r2SCAN predicts that TiSi<sub>2</sub> (Cmcm, orthorhombic) (C49, axes ordered a < c < b, (001)[100] shear, other stress components relaxed) (remark: not checked against measurements; approximate; only a few wavevectors were tested) has an elastic-instability-limited theoretical strength (true stress) of 17.0 GPa and an engineering shear strain at the onset of instability of 15.1 %.

r2SCAN with HSE06 band edges gives Pb<sub>In</sub> in ordered In<sub>0.25</sub>Al<sub>0.75</sub>As (P-43m, cubic) (ordered alloy) (remark: spin-orbit coupling matters here, and is left out; this method missed its lab check) a (+1/0) defect level above the top of the valence band of 1.45 eV, a (+1/0) defect level below the bottom of the conduction band of 0.70 eV, a (0/-1) defect level above the top of the valence band of 1.87 eV and a (0/-1) defect level below the bottom of the conduction band of 0.28 eV.

DD-RSH-CAM predicts that Pb<sub>Al</sub> in zinc-blende AlP (remark: a lower state may be missing; this method missed its lab check on levels) has an emission bandwidth at room temperature for hole capture by a center of charge 0 of 0.32 eV.

rev-vdW-DF2 gives SiH<sub>4</sub>* dissociation to SiH<sub>3</sub>* and H* on the Co/Si-terminated CoSi(100) surface with 13.7 preadsorbed Si atoms per nm² (simulation cell of 1.17 nm² in the surface plane) (remark: this method missed its lab check on clean surfaces' barriers; it binds differently on the clean surface; the clean surface's value is doubtful) a change in transition-state energy from the clean surface, with both energies relative to the gas of 1.39 eV.